alpha-cristobalite SiO₂ (101) surface, single silanol coverage 4.9 /nm², reaction O-H* + SiMe2(NMe2)2 → O-SiMe2(NMe2)* + HNMe2 (first ligand exchange), 1.63 nm² cell by ωB97M-V//r²SCAN+rVV10 (remark: not checked against measurements; includes a rearrangement after desorption; the by-product is still bonded) => desorption energy of the gaseous product -0.47 eV
clean rutile TiO₂(110) surface, etch step *OH + *OH → *O + H2O(g) (H2O forming from OH and a neighbouring OH; once the site has reacted with 2 HF), 1.15 nm² cell by HSE06-D3(BJ)//r²SCAN+rVV10 (remark: not checked against measurements; a better way to the gas may need less; sensitive to the slab's thickness) => desorption energy of the gaseous product 1.59 eV
F-terminated m-HfO₂(1̄11) (18.3 F nm⁻²), ligand transfer F* + SiHCl(CH3)2 → Cl* + SiHF(CH3)2, which hands Cl to a top Hf atom (originally bonded to 5 F and 3 O), 1.31 nm² cell by ωB97M-V//r²SCAN+rVV10 (remark: not checked against measurements; includes a rearrangement after desorption; the ligand ends on another atom; the starting site has a lower form; the surface is metastable, as it has a lower form) => desorption energy of the gaseous product -0.41 eV
hydrogen-covered silicon (001) 2×1 surface, reaction H* + H* → H2(g) (recombinative desorption; both atoms leave one Si atom) with both atoms from the first of two neighbouring top atoms that aren't dimerised (SiH-H and GeH-H), 2.36 nm² cell by ωB97M-V//r²SCAN+rVV10 (remark: not checked against measurements; includes a rearrangement after desorption) => desorption energy of the gaseous product -0.20 eV